| Formula | Space group | System | Method | Result |
|---|---|---|---|---|
| alpha-quartz silica | P3<sub>2</sub>21 | C<sub>O</sub>–C<sub>O</sub> complex, q = -1, point group C1 | r2SCAN | bond length C-C (at the defect) 1.500 Å; net spin moment 1 μB |
| 4H-silicon carbide | - | C<sub>i</sub>–P<sub>C</sub> complex, 4H polytype, -1 charge state, C1 symmetry | RPBE at r2SCAN's lattice | bond length C-C (at the defect) 1.463 Å |